First-principles data

| Formula | Symmetry | Theory | Volume [Å³/atom] |
|---|---|---|---|
| monoclinic Li₂PbO₃ (lithium metaplumbate) | No. 15 | r²SCAN | 10.7 |
| rhombohedral B₄HfTa | No. 166 | r²SCAN | 9.8 |
| CsAgUTeS2 | Cmcm | r²SCAN+rVV10 | 31.6 |
| RbGa3 | I-4m2 | r²SCAN+rVV10 | 24.2 |
| orthorhombic Ga₂Ge₃TeZr₃ | No. 59 | r²SCAN | 19.5 |
| rhombohedral Hf₈N₁₆NdSc₇ | No. 166 | r²SCAN | 11.8 |
| hexagonal Fe₃NbRhZr | No. 187 | r²SCAN | 14.8 |
| tetragonal ordered Ba₀.₅Sr₀.₂₅Ca₀.₂₅Cl₂ | No. 139 | r²SCAN | 29.8 |
| triclinic Ca₅LiO₉V₃ | No. 1 | HSE | 11.7 |
| tetragonal Ag₂CsTe₂ | No. 129 | r²SCAN | 30.4 |
| tetragonal Ni₆SiTe₂ | No. 107 | r²SCAN | 14.1 |
| AgHfTi2S6 | P-31m | r²SCAN | 20.2 |